{"formula": "ordered In0.5Al0.5As0.5Sb0.5", "sg": "Cm", "case": "neutral In monovacancy (V_In) (next to 3 As and 1 Sb), 32-atom cell", "xc": "r2SCAN", "mean outward shift of the defect site's first shell of neighbours [Å]": -0.342, "largest shift of a host atom [Å]": 0.675}
{"formula": "rock-salt scandium monosulphide", "sg": "Fm-3m", "xc": "WC", "density of states within about 0.4 eV of the Fermi level [states/eV per atom]": 0.535}
{"formula": "SrHOI", "sg": "P63mc", "case": "(11-20) surface, 4.2 Å film", "xc": "HSE06", "ionization potential [eV]": 6.84}
{"formula": "Ba2Si (dibarium silicide)", "sg": "Pnma", "case": "(010) surface, 13.2 Å film", "xc": "TASK", "electron affinity [eV]": 0.75}
{"formula": "Mg3MnN3", "sg": "Cmcm", "case": "O on the N site (O_N) (6-fold site), 1 in 12", "xc": "PBEsol", "net spin moment of the cell [μB]": 0.998, "largest spin moment on one atom [μB]": 2.202}
{"formula": "Nb4Mo5", "sg": "I4/mmm", "xc": "r2SCAN", "density of states within about 0.4 eV of the Fermi level [states/eV per atom]": 0.577}
{"formula": "Co3PdFe", "sg": "Cmcm", "xc": "HSE06", "density of states within about 0.4 eV of the Fermi level [states/eV per atom]": 0.345, "spin polarisation near the Fermi level [%]": -39.28, "largest spin moment on one atom [μB]": 3.389}
{"formula": "AuAgCu2", "sg": "P4/mmm", "case": "neutral Au monovacancy (V_Au), 32-atom cell", "xc": "r2SCAN", "density of states within about 0.4 eV of the Fermi level [states/eV per atom]": 0.277}